Calculated properties

SrLaMgTaO6 (space group Pc, no. 7), (11-3) surface by r2SCAN+rVV10 → surface energy 1.61 J/m²
La2In3Sn3 (space group P4mm), (113) surface by r²SCAN → surface energy 0.68 J/m²
BiCd4O(BO3)3 (space group Cm, no. 8), (010) surface by r²SCAN → surface energy 1.57 J/m²
NdCu4Be (space group P-6m2), (11-22) surface by r²SCAN → surface energy 1.49 J/m²